DFT results

TaAuGa2 (P4/mmm) | PET-OMat-S (machine-learned potential) (remark: without LO-TO splitting) | highest zone-center phonon: 194 cm⁻¹
AuCu4Ni2 (P-1) | PET-OMat-S (machine-learned potential) (remark: without LO-TO splitting) | highest zone-center phonon: 229 cm⁻¹
BaPtSi3 (I4mm), -4.5% biaxial strain in the (001) plane | r²SCAN (remark: without LO-TO splitting) | highest zone-center phonon: 362 cm⁻¹
CsNa2P (Fm-3m) | GGA-PBEsol (remark: without LO-TO splitting) | highest zone-center phonon: 141 cm⁻¹
InCuTiCl6 (P312) | GGA-PBEsol (remark: without LO-TO splitting) | highest zone-center phonon: 294 cm⁻¹
HfNb6P4 (P-6m2) | GGA-PBEsol (remark: without LO-TO splitting) | highest zone-center phonon: 450 cm⁻¹
TiNb3C4 (Pmm2) | GGA-PBEsol (remark: without LO-TO splitting) | highest zone-center phonon: 603 cm⁻¹
ZrAu5Ag2 (I4/mmm) | MACE-MPA-0 (machine-learned potential) (remark: without LO-TO splitting) | highest zone-center phonon: 150 cm⁻¹
rutile NiF2 | WC (remark: without LO-TO splitting) | highest zone-center phonon: 496 cm⁻¹
OsO2F4 (P61) | r²SCAN+D3(BJ) (remark: without LO-TO splitting) | highest zone-center phonon: 1022 cm⁻¹
Sn3Hg3Se5Te (P3m1) | MACE-MPA-0 (machine-learned potential) (remark: without LO-TO splitting) | highest zone-center phonon: 138 cm⁻¹
BaMg2Si2O7 (C2/c), +4.5% (001) biaxial strain | HSE (remark: doubtful; without LO-TO splitting) | highest zone-center phonon: 1064 cm⁻¹
MoNi9Bi2 (P4/mmm) | MACE-MPA-0 (machine-learned potential) (remark: without LO-TO splitting) | highest zone-center phonon: 214 cm⁻¹
Ag2SnS2Te (Imm2) | PET-OMat-S (machine-learned potential) (remark: without LO-TO splitting) | highest zone-center phonon: 321 cm⁻¹
MgSc5Ni3Ag3 (Imm2) | PET-OMat-S (machine-learned potential) (remark: without LO-TO splitting) | highest zone-center phonon: 244 cm⁻¹
HgCd2S2Se (I4mm) | MACE-MPA-0 (machine-learned potential) (remark: without LO-TO splitting) | highest zone-center phonon: 211 cm⁻¹
Sn2GeC (P-6m2) | PET-OMAD-S (machine-learned potential) (remark: without LO-TO splitting) | highest zone-center phonon: 782 cm⁻¹
Cs3PoF (Pm-3m) | LDA (remark: without LO-TO splitting) | highest zone-center phonon: 185 cm⁻¹
USn (P63/mmc) | MACE-MPA-0 (machine-learned potential) (remark: without LO-TO splitting) | highest zone-center phonon: 135 cm⁻¹
CoPt2Pd5 (I4/mmm) | EAM (force field) (remark: without LO-TO splitting) | highest zone-center phonon: 223 cm⁻¹
Ta3NbAl12 (Im-3m) | SevenNet-0 (machine-learned potential) (remark: without LO-TO splitting) | highest zone-center phonon: 312 cm⁻¹
Ga4AlB3As8 (Pmm2) | PET-OMat-S (machine-learned potential) (remark: without LO-TO splitting) | highest zone-center phonon: 589 cm⁻¹
Ti8InC4 (I4/m) | PET-OMAD-S (machine-learned potential) (remark: without LO-TO splitting) | highest zone-center phonon: 678 cm⁻¹
Zr5MoCu2 (I4/mmm) | MACE-MPA-0 (machine-learned potential) (remark: without LO-TO splitting) | highest zone-center phonon: 155 cm⁻¹
SrLuFe2O5 (P4/mmm) | GGA-PBEsol (remark: without LO-TO splitting) | highest zone-center phonon: 625 cm⁻¹
CoNi3 (P4/nmm) | GGA-PBEsol (remark: without LO-TO splitting) | highest zone-center phonon: 300 cm⁻¹
Cs2TlBr3 (Immm) | GGA-PBEsol (remark: without LO-TO splitting) | highest zone-center phonon: 93 cm⁻¹
Cs2UO4 (Cmmm) | SevenNet-l3i5 (machine-learned potential) (remark: without LO-TO splitting) | highest zone-center phonon: 677 cm⁻¹
MgSb2O6 (P-31m) | SevenNet-l3i5 (machine-learned potential) (remark: without LO-TO splitting) | highest zone-center phonon: 630 cm⁻¹
La2SbTe (Cmme) | GGA-PBEsol (remark: without LO-TO splitting) | highest zone-center phonon: 152 cm⁻¹
Hf2MnIr2NiAl2 (P-4m2) | PET-OMat-S (machine-learned potential) (remark: without LO-TO splitting) | highest zone-center phonon: 310 cm⁻¹
Sr3MnO (Pm-3m) | PET-OMat-S (machine-learned potential) (remark: without LO-TO splitting) | highest zone-center phonon: 181 cm⁻¹